Simulation summary

crystal & case & functional & remark & result \\
\hline
clean ruthenium (0001) surface & (cyclopentadienyl)tris(dimethylamido)hafnium adsorbed on a full inhibitor layer of isopropanol (bound by iPrOH → C3H7O* + ½ H2; 3.8 per nm²), less one molecule per cell,, 1.57 nm² surface unit cell, gas-phase pressure of 10 Pa & transition-state theory on optB88-vdW//r2SCAN+rVV10 & not checked against measurements; with estimated vibrations & common logarithm of the fraction of sites occupied by the intact molecule at equilibrium at 250 °C, disregarding reactions -7.2 \\
amorphous SiO2 with 4.1 OH per nm² & MoO2Cl2 adsorbed on a full inhibitor layer of HCOOH (bound by HCOOH + OH* → CHO2* + H2O; 4.1 per nm²), less one molecule per cell,, 1.45 nm² cell, gas at 10 Pa & transition-state theory on rev-vdW-DF2//r2SCAN+rVV10 & not checked against measurements; one patch of a glass that a learned potential made; the slab has a lower form; with estimated vibrations & common logarithm of the fraction of sites occupied by the intact molecule at equilibrium at 400 °C, disregarding reactions -7.5 \\
clean tungsten (110) surface & (cyclopentadienyl)tris(dimethylamido)hafnium adsorbed on a full inhibitor layer of 2,2,6,6-tetramethyl-3,5-heptanedione (enol) (bound by Hthd → C11H19O2* + ½ H2; 1.3 per nm²), 1.48 nm² surface unit cell, gas-phase pressure of 10 Pa & transition-state theory on rev-vdW-DF2//r2SCAN+rVV10 & not checked against measurements; with estimated vibrations & common logarithm of the fraction of sites occupied by the intact molecule at equilibrium at 250 °C, disregarding reactions -10.3 \\
clean (100)-oriented TiN surface & bis(ethylcyclopentadienyl)ruthenium adsorbed on a full inhibitor layer of 1,3-dimethylimidazol-2-ylidene (bound by IMe → C5H7N2* + ½ H2; 3.4 per nm²), 1.78 nm² surface unit cell, gas-phase pressure of 10 Pa & transition-state theory on optB88-vdW//r2SCAN+rVV10 & not checked against measurements; its electronic state is in doubt; with estimated vibrations & common logarithm of the fraction of sites occupied by the intact molecule at equilibrium at 250 °C, disregarding reactions -5.8 \\